| crystal | space group | case | method | change in the relaxation volume on pairing [Å³] | largest displacement of a host atom [Å] | Bader charge of C [e] | shortest C-Ru distance [Å] | Bader charge of S [e] | shortest S-Ru distance [Å] |
|---|---|---|---|---|---|---|---|---|---|
| Ru | P6_3/mmc, #194 | complex of an interstitial C atom and a substitutional S_Ru defect, 96-site supercell, 4.73 Å apart, sharing no host neighbours, C beside 6 Ru | DFT (r2SCAN) | -0.5 | 0.25 | -0.81 | 1.92 | -0.54 | 2.39 |